When Bi on Ge's site next to interstitial F in diamond-cubic Ge in Fd-3m (at the measured lattice, charge 0) is calculated with DFT (r2SCAN), the mean Bader charge on 3 Ge atoms at 6.2 Å from the defect centre is -0.02 e.